Calculated properties

Formula, Symmetry, Theory, net magnetization [Bohr magnetons per atom]
tetragonal Fe3CoCr8O16, No. 115, PBE+U, 0.32